Task: estimate the LC-ωPBE-D3(BJ)/SMD//B3LYP-D4 result for the HF pathway for Si–N cleavage of the SiO_xN_y model cluster Si(OSiH3)2(NH2)-NHSiH3 in water (associative pathway, 3 additional explicit waters, etchant concentration 1 mol/L) (remark: this method missed its lab check).
Answer: relative free energy ΔG of the adduct INT3 at 25 °C with the separated reactants as reference -42.8 kJ/mol, ΔG_TS4 relative to the sum of the isolated reactants (Si-N scission, T = 25 °C) -22.2 kJ/mol and ΔG of the product complex vs. separated reactants (25 °C) -61.7 kJ/mol